{"formula": "triclinic Ag₄Hg₃Sn₂Se₉ (11̄0)", "sg": "P1", "xc": "r2SCAN+rVV10", "remark": "may be polar", "surface energy [J/m²]": 0.40}
{"formula": "monoclinic Li₂Sc(HPO₄)(PO₄)", "sg": "P2₁", "case": "(001) face", "xc": "r2SCAN", "surface energy [J/m²]": 0.91}
{"formula": "monoclinic ZnCrF₅ (101̄)", "sg": "C2/c", "xc": "r2SCAN+U", "surface energy [J/m²]": 0.64}
{"formula": "NaInSe2", "sg": "R-3m", "case": "(10-17) surface", "xc": "r2SCAN", "surface energy [J/m²]": 0.35}